Calculated properties

Crystal & Symmetry & Theory & Density of states within about 0.4 eV of the Fermi energy [states/eV per atom] \\
\hline
HfTa$_2$ZrN$_2$ & P4mm, #99 & r2SCAN & 0.484 \\